Computed values

Formula & Method & Length of the breaking B-F bond in the transition state [angstrom] & ν‡ (magnitude of the imaginary frequency, fixed slab) [cm^-1] & q$_{ads}$(TS), net Bader charge [e] & ΔZPE‡ (forward) [eV] \\
\hline
the reaction BHF2* → BHF* + F* on Mo(111) & rev-vdW-DF2 & 1.90 & 321 & -1.14 & -0.03 \\